First-principles data

When Sr4Pd5As3 [P-6m2] is calculated with DFT-r2SCAN, the shear modulus G is 30 GPa and the Young modulus is 79 GPa. When Zr2AgCd [P4mm] is calculated with DFT-r2SCAN, the bulk resistivity at room temperature is 24.8 μΩ·cm.